Simulation summary

crystal; system; functional; remark; computed Eg (thin slab with surface states, after the step, any gaseous product desorbed) [eV]; position of the slab's highest occupied electronic level after the step and loss of any gaseous product (vacuum level set to zero) [eV]; slab LUMO energy vs. vacuum after reaction, with any gas-phase product removed [eV]
(2×1)-reconstructed Si(100) surface with each dimer atom capped by a single F; "etch step (*Si)2(*SiF)CF → the surface without it + CF2(g) (CF2 leaving, with its neighbour's F; C in place of the reacting Si atom), 1.18 nm² cell"; HSE06-D3(BJ)//r2SCAN+rVV10; "for the first to leave a perfect terrace; its k-points omit Γ, so the gap may be too wide"; 1.12; -6.64; -5.52